DFT results

Crystal, System, Theory, Remark, Rigid-host harmonic frequency ω of guest mode 13 (in descending order of frequency) [cm⁻¹], Rigid-host harmonic frequency ω of guest mode 14 (in descending order of frequency) [cm⁻¹]
"a-SiO2 (normal density, bond-switching model)", "one CH4 molecule, at rest in the lowest-energy site of one cell, centered 2.83 Å from the nearest atom of the pristine glass, shortest contact H–O 2.39 Å", r2SCAN+rVV10, the glass is a bond-switching model, 120, 90